{"compound": "melt-quenched amorphous Hf₀.₄₆Al₀.₃₈Si₀.₁₆O₁.₈₁", "method": "r2SCAN+rVV10", "remark": "a learned potential made the glass", "c_v (harmonic, 100 K) [J/(g K)]": 0.141, "c_v (harmonic, 150 K) [J/(g K)]": 0.221, "c_v (harmonic, 200 K) [J/(g K)]": 0.288, "c_v (harmonic, 250 K) [J/(g K)]": 0.342, "c_v (harmonic, 300 K) [J/(g K)]": 0.384, "c_v (harmonic, 400 K) [J/(g K)]": 0.441}